First-principles data

When the recoil ejection of OH from the surface of hydroxylated α-Al2O3(1-102), with 4.1 terminal OH and 4.1 bridging OH per nm² (kick along the outward normal to the group OH as a whole, which has 1 O-Al bond to the surface and whose O lies 0.75 Å below the highest atom, 1.22 nm² cell at 0 K) is calculated with r²SCAN molecular dynamics (remark: not checked against measurements; the fragment may still share charge with the slab where its flight was stopped; the threshold for a recoil of one of its atoms alone could be quite different), the threshold recoil energy is 6.94 eV and the ratio of threshold recoil energy to frozen-atom removal energy is 1.12.

We ran r2SCAN on Ru substituting for Al at the Σ3 (111)[1-10] symmetric tilt grain boundary in CsCl-type NiAl (substituting for Al 0.8 Å from the boundary plane, one solute atom per 0.57 nm²) (remark: not checked against measurements) and found that its solute segregation energy, referenced to a substitutional site in bulk NiAl (negative values favour segregation) is -0.49 eV.

We ran ωB97X-D3(BJ) on the gas-phase oxidative addition Ir(acac)(cod) + H2 → IrH2(acac)(cod) (acac: acetylacetonate, cod: 1,5-cyclooctadiene) and found that its Hirshfeld partial charge on the Ir atom of the first reactant is 0.20 e, its bond length r(H–H) for the reacting bond of reactant 2 is 0.76 Å and its MBO(H–H) for the reacting bond in the second reactant is 1.00.

We ran ωB97M-V/SMD//B3LYP-D4 on the aqueous cleavage of the Ge-Si bond of Ge(OSiH3)3-SiH3 (a cluster model of SiGe under its native oxide) by HF (3 extra explicit H2O, [etchant] = 1 M, direct route, no adduct) (remark: this method missed its lab check) and found that its ΔE<sub>el</sub>(separated reactants → reactant complex) is -34.3 kJ mol⁻¹, its electronic energy of the transition state relative to the separated reactants (Ge-F forms, Ge-Si breaks and 4 H transfers) is 145.7 kJ/mol and its electronic energy ΔE of the product complex referenced to the free reactants is -56.6 kJ mol⁻¹.

We ran transition-state theory on ωB97M-V//r²SCAN+rVV10 on the reaction RuCpEt(CO)2 → Ru(C5H5)Et(CO)* + CO (RuCpEt(CO)2 = dicarbonyl(cyclopentadienyl)(ethyl)ruthenium) at a full inhibitor layer of bis(dimethylamino)dimethylsilane (bound by SiMe2(NMe2)2 + H* → SiC4H12N* + C2H7N; 0.7 per nm²) on methylated a-SiO<sub>2</sub> representing SiOCH, with surface densities of 2.8 nm⁻² for Si-CH<sub>3</sub> and 1.4 nm⁻² for OH (1.45 nm² supercell, gas pressure 10 Pa) (remark: not checked against measurements; from a constrained structure, not a true saddle; one patch of a glass that a learned potential made; the slab may have a lower form; with estimated vibrations) and found that its log10[k(250 °C)/s⁻¹] for the adsorbed precursor state reacting is -12.0.

We ran r²SCAN+rVV10 on ferroelectric orthorhombic (Pca2_1) Hf<sub>0.5</sub>Zr<sub>0.5</sub>O<sub>2</sub>(111) sandwiched between short-circuited Si-terminated CoSi<sub>2</sub>(111) electrodes (6 cation planes thick, ordered alloy, fluorite-type CoSi2 strained to fit the film, abrupt single-domain model, polarization counted from cubic fluorite, at the interface that the polarization points toward) (remark: not checked against measurements) and found that its N<sub>contacts</sub>/A for O(film)–Si(electrode) is 4.4 per nm², its shortest contact distance between film O and electrode Si atoms is 1.71 Å, its interatomic distance averaged over O(film)···Si(electrode) contacts is 1.75 Å, its N<sub>contacts</sub>/A for Zr(film)–Si(electrode) is 8.8 per nm², its shortest contact distance between film Zr and electrode Si atoms is 3.01 Å and its interatomic distance averaged over Zr(film)···Si(electrode) contacts is 3.16 Å.

When an In atom (bonded to 5 O at 2.00 to 2.64 Å) in amorphous InGaZnO<sub>4</sub> with a low mass density of 5.24 g cm⁻³ (quenched sample no. 3, free of defects) is calculated with LAK on r²SCAN geometries (remark: such values missed their lab check, which had only other elements; a learned potential made the glass), the ¹¹⁵In NQCC (C_Q) is 353 MHz.

When the reaction Ir(C2H4)2(acac)(g) + 3/2 N2H4(g) → Ir(s) + 2 C2H4(g) + 3 HCN(g) + 2 CO(g) + 5 H2(g) (acac: acetylacetonate) is calculated with rev-vdW-DF2 (remark: this method missed its lab check, putting depositions too far uphill), the electronic energy of reaction is 6.48 eV, the reaction free energy at 200 °C with each gas at 1 bar is -1.55 eV, the reaction free energy at 300 °C with each gas at 1 bar is -2.91 eV and the reaction free energy at 400 °C with each gas at 1 bar is -4.27 eV.

When the gas-phase DI channel e⁻ + ZrF(OH) → 2e⁻ + Zr(OH)⁺ + F is calculated with r²SCAN-D4//ωB97X-D3(BJ) (remark: not checked against measurements; a ground state's spin is unsure), the minimum energy thermochemically required for the reaction at 0 K is 12.87 eV.

We ran r²SCAN+rVV10 on a parallel two-layer stack with SnS<sub>2</sub> (AbC) below and PtSe<sub>2</sub> (BcA) above (stacking listed bottom to top, anions in uppercase, layers strained to a common in-plane lattice constant) (remark: not checked against measurements) and found that its total energy relative to the AbC AbC-stacked bilayer is -7.08 meV per unit cell, its van der Waals gap (distance between facing atomic planes) is 3.058 Å, its ΔV (top vacuum − bottom vacuum) is 11.1 mV, its wavenumber of the rigid-layer shear mode is 17.6 cm⁻¹, its out-of-plane rigid-layer mode frequency is 29.7 cm⁻¹ and its areal density of electrons transferred from the bottom to the top layer is -1.31 ×10¹² cm⁻².

We ran PBE0-D3(BJ) on the gas-phase reaction MnCp2 + H2O → MnCp(OH) + CpH (remark: a ground state's spin is unsure) and found that its absolute value of the TS imaginary frequency is 893 cm⁻¹, its d<sub>TS</sub>(O-H), breaking bond is 1.378 Å, its d<sub>TS</sub>(Mn-C), breaking bond is 3.200 Å, its R<sub>TS</sub>(C-H) for bond formation is 1.292 Å and its R<sub>TS</sub>(Mn-O) for bond formation is 1.971 Å.

We ran ωB97M-V without VV10//ωB97X-D3(BJ) on gaseous HfCpF2 (name: (cyclopentadienyl)difluorohafnium) (remark: not checked against measurements) and found that its isotropic static electronic polarizability is 13.7 Å3.

We ran RPBE on Σ3 (111)[1-10] symmetric tilt grain boundary in fcc Au (remark: not checked against measurements) and found that its work of separation of the interface is 1.05 J/m2.

When ZrO<sub>2</sub>:Si (Pca2₁, Si on 6.25% of cation sites) ((111) film with ε<sub>xx</sub> = ε<sub>yy</sub> = -2% in the film plane, one Zr<sub>30</sub>Si<sub>2</sub>O<sub>64</sub> SQS supercell, homogeneous reversal via space group Pbcm, O atoms traversing the cation planes) is calculated with HSE06 on r²SCAN+rVV10 geometries (remark: the polar phase is strongly distorted), the calculated energy gap (at the transition state) is 5.38 eV.

When an In atom (with a share of the trapped electrons; neighbours O at 2.10, 2.27, 2.30, 2.39 and 2.47 Å; nearest metal In at 2.89 Å; 2.82 Å from the defect) at interstitial H (charge -1; as a hydroxyl; nearest metals Ga at 2.3 Å, Zn at 2.5 Å, Ga at 2.6 Å, In at 2.8 Å and In at 2.8 Å) in a-In–Ga–Zn–O with cation ratio In:Ga:Zn = 3:2:1 is calculated with r2SCAN (remark: not checked against measurements; a learned potential made the glass; metals trap two of the electrons, and in HSE06 such forms are almost never as stable as charge +1; includes a lasting rearrangement of the glass; without the cell's charged background, about 0.2 eV higher per unit of positive charge; with the core hole its sign may differ), the initial-state chemical shift of the In 1s binding energy from its mean in the defect-free film is 0.36 eV and the initial-state In 1s core-level binding energy shift relative to the same atom in the defect-free structure is -0.12 eV.

When the rock-salt phase of MgO ((111) film clamped to the lattice of TiN, space group Fm-3m, pseudocubic axes a ≤ b ≤ c) is calculated with PBEsol (remark: the same calculation in r2SCAN+rVV10 missed its lab check; functionals give different space groups; r2SCAN+rVV10 missed a lab check of how strain shifts anatase's soft mode), the a-axis soft-mode frequency is 394 cm⁻¹, the frequency of the soft mode polarized along b is 394 cm⁻¹, the frequency of the c-polarised soft phonon is 394 cm⁻¹, the soft-mode share of the a-axis lattice permittivity is 0.67, the soft-mode fraction of the ionic dielectric constant along b is 0.67 and the relative weight of the soft mode in the phonon part of the permittivity (E ∥ c) is 0.67.

We ran HSE06-D3(BJ)//r²SCAN+rVV10 with a ωB97M-V cluster correction on the reaction GeH4(g) → GeH3* + H* (dissociative adsorption) at the two atoms of one dimer (bare Ge and bare Ge) on chlorine-passivated (2×1) reconstruction of the germanium (001) surface, outside the reaction site (cell cross-section 2.56 nm² parallel to the surface) (remark: r2SCAN+rVV10 missed its lab check on barriers; other bonds change too; the product isn't quite the equation's) and found that its reverse barrier height E<sub>b</sub>,rev is 0.68 eV.

We ran scalar-relativistic Hartree-Fock on a single gas-phase pair of neutral Tl and Bi atoms (zero of energy at infinitely separated atoms, lowest electronic state obtained) (remark: not checked against measurements) and found that its interaction energy ΔE<sub>int</sub> at 1 Å is 450.9 eV and its interaction energy ΔE<sub>int</sub> at 1.1 Å is 289.7 eV.

When the aqueous conversion of [ZrF2(H2O)6]²⁺ (dodecahedral, singlet) to [ZrF2(H2O)5]²⁺ (capped trigonal prismatic, singlet) (stoichiometry completed with H₂O(l)) is calculated with PBE0-D3(BJ)/SMD//B3LYP-D4 with no outer waters (remark: not checked against measurements), the standard free energy change ΔG° at 25 °C is -1.6 kJ mol⁻¹.

When the gas-phase dissociative electron attachment e⁻ + Al(SiCl3)Cl2 → Al(SiCl3)Cl + Cl⁻ is calculated with B2GP-PLYP-D3(BJ)//ωB97X-D3(BJ) (remark: not checked against measurements), the minimum energy thermochemically required for the reaction at 0 K is 1.36 eV.

When gaseous AlMe(CF3)⁺ (singlet, rearranged, cation of: methyl(trifluoromethyl)aluminium) is calculated with ωB97X-D3(BJ), the shortest d(Al–C) is 1.901 Å.

We ran HSE06 + transition-state theory with r²SCAN prefactors on H_i defect in amorphous Ga-Zn oxide, cation ratio Ga:Zn = 1:1 (structure 1, 162 atoms per cell) (remark: a learned potential made the glass; the activation energy is too high, to judge by measurements) and found that its base-10 logarithm of the defect diffusivity in cm²/s at 100 °C in the +1 charge state is -18.0, its base-10 logarithm of the defect diffusivity in cm²/s at 200 °C in the +1 charge state is -14.3, its base-10 logarithm of the defect diffusivity in cm²/s at 300 °C in the +1 charge state is -11.9 and its base-10 logarithm of the defect diffusivity in cm²/s at 400 °C in the +1 charge state is -10.2.

When the reaction CCCC* → 2 C2* on Al/Rh-terminated RhAl(110) is calculated with r²SCAN+rVV10//rev-vdW-DF2 (remark: not checked against measurements), the surface reaction energy ΔE, each adsorbate in its own cell is -0.68 eV.

When SiMe2(NMe2)2 adsorbed on fluorinated monoclinic ZrO2(-111), with 18.0 F per nm² (coverage 0.75 per nm², intact) is calculated with r²SCAN+rVV10 (remark: the surface is metastable, as it has a lower form; a bond of the surface opens), the q<sub>ads</sub> (Bader, net) is 0.31 e and the adsorption-induced vacuum level shift is -2.51 eV.